First-principles data

Compound, Space group, System, Method, Result
Hg2 Se1 Te2 Zn1, I-4m2, "(100)-oriented surface, 9.0 Å slab", DFT-PBE, electron affinity (EA) 4.43 eV
C1 Hf3 N2, Immm, -, DFT-PBEsol, ΔHf -1.64 eV atom⁻¹
Al3 Cu1, C2/m, "(010)-oriented surface, 5.6 Å slab", DFT-PBE, work function φ 4.15 eV
TiPt2S2Se4, P3m1, -, GFN1-xTB (tight binding), electronic DOS in a window of about ±0.4 eV centered on the Fermi energy 0.800 states/eV per atom
Ag1 Co1 Ga1 O3, Pmn21, -, hybrid DFT (HSE06), maximum spin magnetic moment on a single atom 2.502 Bohr magnetons
Ag1 As1 I1 P1, Pmm2, "(110)-oriented surface, 5.5 Å slab", DFT-PBEsol, mean nearest-neighbour distance 2.409 Å; slab thickness d between the centres of the outermost atoms 3.302 Å; shortest interatomic contact 2.183 Å
Ge1 O4 Si1, Pc, "neutral Si_{Ge}, supercell of 24 atoms", HSE06@PBE, calculated maximum gap around the Fermi energy 6.152 eV; calculated energy gap between occupied and unoccupied states 6.152 eV
Cd2 Mg1 Te4 Zn1, I-4, -, DFT (LDA), c33 61.37 GPa; c44 22.64 GPa